When an O atom (neighbours Ga at 1.93 Å (which has 4 O), Zn at 2.01 Å (4 O), In at 2.18 Å (6 O), In at 2.20 Å (6 O)) in amorphous 1:3:2 indium-gallium-zinc oxide (quenched, defect-free, sample ID 8, 1 eV broadening applied, energy calibrant: measured ZnO peak) is calculated with r2SCAN with a full core hole (remark: such values missed their lab check; a learned potential made the glass), the O K-edge absorption onset at a cross section of 0.25 Mb is 532.32 eV, the O K-edge XAS centroid (528–548 eV) is 538.48 eV, the 1st peak energy in O K-XANES (of 3 peaks) is 534.1 eV, the photon energy of O K-edge absorption peak 2 of 3 is 536.2 eV and the energy of the 3rd of 3 peaks in the O K-edge XAS spectrum is 538.5 eV.